Simulation summary

Ge3SbO4F3 [No. 1] / GW (G₀W₀@HSE06) / theoretical band gap E_g 4.71 eV
Ni2AgRu4 [No. 44] / DFT-PBEsol / heat of formation 0.20 eV/atom
K2CaBr4 [No. 139] / MS-B86bl / heat of formation -1.91 eV/atom
Pb3Si2O7 [No. 167] / DFT-PBEsol / heat of formation -2.04 eV/atom